First-principles data

crystal & symmetry & case & functional & calculated band gap [eV] \\
\hline
Ir$_8$Pd & I4/mmm, no. 139 & - & BEEF-vdW & 0.00 \\
Au$_5$Cu$_4$ & I4/mmm, no. 139 & (001) facet, t$_{film}$ = 7.3 Å & HSE06 & 0.00 \\
Ag3Zn3In & P63/m & - & HSE06 & 0.00 \\
AlSCl & P3m1, no. 156 & two-dimensional crystal, 1L nanosheet & vdW-DF-C09 & 3.40 \\
CsCo$_2$S$_2$ & I4/mmm, no. 139 & - & HSE12s & 0.00 \\
Zr$_6$GaBi$_2$ & P$\bar{6}$2m, no. 189 & (10$\bar{1}$0) facet, t$_{film}$ = 6.6 Å & optPBE-vdW & 0.00 \\
Cr$_2$Mn & - & slab cut parallel to the (0001) plane, ~12 Å slab cut parallel to {111} of the cubic parent structure, with V occupying the outermost Cr sites & HISS & 0.00 \\
CaAuAl & P$\bar{6}$2m, no. 189 & (10$\bar{1}$0) facet, t$_{film}$ = 18.5 Å & HSE06 & 0.00 \\
Hf$_2$Zn & I4/mmm, no. 139 & (100) facet, t$_{film}$ = 8.0 Å & r2SCAN & 0.00 \\
W$_2$MoVO$_8$ & Cmm2, no. 35 & (010) facet, t$_{film}$ = 10.2 Å & PBEsol & 0.00 \\
V$_3$Cr$_3$W$_2$ & C2, no. 5 & - & LDA & 0.00 \\
Zr$_4$TiC$_5$ & I4/mmm, no. 139 & (110) facet, t$_{film}$ = 6.9 Å & HISS & 0.00 \\